Computed values

| Crystal | System | Theory | Remark | Result |
|---|---|---|---|---|
| GeO₂-on-germanium system with (111) substrate orientation | model's 63 O atoms bonded to two Ge in the amorphous GeO2 in a stack | PBEsol on HSE06 geometries | atoms' shifts narrowly missed their lab check; one small model of the interface | average initial-state O 1s core-level shift relative to the mean binding energy inside the amorphous GeO₂ -0.04 eV; minimum O 1s binding-energy shift in the initial-state approximation, referenced to the mean line inside the amorphous GeO₂ layer -0.49 eV; upper end of the range of initial-state O 1s binding-energy shifts from the average line inside the a-GeO₂ 0.35 eV |
| amorphous In-Ga oxide (In:Ga = 2:1) | 13 O atoms (those within 4 Å of the defect) at an O vacancy (charge +2; the missing O was bonded to 1 In and 2 Ga; nearest metals Ga at 2.1 Å, In at 2.4 Å, Ga at 2.6 Å, In at 3.3 Å and In at 3.3 Å) | r2SCAN | not checked against measurements; a learned potential made the glass; without the cell's charged background, about 0.2 eV higher per unit of positive charge | average initial-state O 1s BE shift vs. the same atoms in the defect-free cell 0.18 eV |
| amorphous 1:3:2 indium-gallium-zinc oxide | 12 non-hydroxyl O atoms (those within 4 Å of the defect) at interstitial H (charge -1; as a hydroxyl; nearest metals Zn at 2.4 Å, In at 2.7 Å, Ga at 2.7 Å, Zn at 2.7 Å and In at 2.8 Å) | r2SCAN | not checked against measurements; a learned potential made the glass; metals trap two of the electrons, and in HSE06 such forms are almost never as stable as charge +1; includes a lasting rearrangement of the glass; without the cell's charged background, about 0.2 eV higher per unit of positive charge | average initial-state O 1s BE shift vs. the same atoms in the defect-free cell -0.16 eV |
| amorphous SiO₂ capped with amorphous Hf₀.₅Zr₀.₅O₂ | model's 3 O atoms bonded to two Zr and one Si in the amorphous SiO2 in a stack | PBEsol on HSE06 geometries | atoms' shifts narrowly missed their lab check; one small model of the interface; includes this model's interface dipole | average initial-state O 1s core-level shift relative to the mean binding energy inside the amorphous Hf₀.₅Zr₀.₅O₂ 0.33 eV; minimum O 1s binding-energy shift in the initial-state approximation, referenced to the mean line inside the amorphous Hf₀.₅Zr₀.₅O₂ layer 0.04 eV; upper end of the range of initial-state O 1s binding-energy shifts from the average line inside the a-Hf₀.₅Zr₀.₅O₂ 0.62 eV |
| non-crystalline Ga₂O₃ | 15 O atoms (those within 4 Å of the defect) at an O vacancy (charge +2; the missing O was bonded to 3 Ga; nearest metals Ga at 2.1 Å, Ga at 2.4 Å, Ga at 3.0 Å, Ga at 3.2 Å and Ga at 3.5 Å) | r2SCAN | not checked against measurements; a learned potential made the glass; the structure isn't a minimum in HSE06; includes a lasting rearrangement of the glass; without the cell's charged background, about 0.2 eV higher per unit of positive charge | average initial-state O 1s BE shift vs. the same atoms in the defect-free cell 0.10 eV |
| non-crystalline InGaZnO₄ | 13 non-hydroxyl O atoms (those within 4 Å of the defect) at interstitial H (charge -1; as a hydroxyl; nearest metals Zn at 2.4 Å, Zn at 2.4 Å, Zn at 2.5 Å, In at 2.7 Å and Ga at 2.8 Å) | r2SCAN | not checked against measurements; a learned potential made the glass; metals trap two of the electrons, and in HSE06 such forms are almost never as stable as charge +1; includes a lasting rearrangement of the glass; without the cell's charged background, about 0.2 eV higher per unit of positive charge | average initial-state O 1s BE shift vs. the same atoms in the defect-free cell 0.00 eV |
| amorphous In-Ga-Zn oxide (In:Ga:Zn = 4:2:3) | 18 O atoms (those within 4 Å of the defect) at an O vacancy holding two H (charge 0; as two H on metals; the missing O was bonded to 4 In; nearest metals In at 2.1 Å, In at 2.2 Å, In at 2.6 Å, In at 2.6 Å and In at 3.3 Å) | r2SCAN | not checked against measurements; a learned potential made the glass | average initial-state O 1s BE shift vs. the same atoms in the defect-free cell 0.05 eV |
| amorphous In-Zn-O with In:Zn = 2:1 | 12 O atoms (those within 4 Å of the defect) at an O vacancy (charge +2; the missing O was bonded to 3 In and 1 Zn; nearest metals Zn at 1.9 Å, In at 2.3 Å, In at 2.6 Å, In at 2.7 Å and In at 3.2 Å) | r2SCAN | not checked against measurements; a learned potential made the glass; without the cell's charged background, about 0.2 eV higher per unit of positive charge | average initial-state O 1s BE shift vs. the same atoms in the defect-free cell 0.24 eV |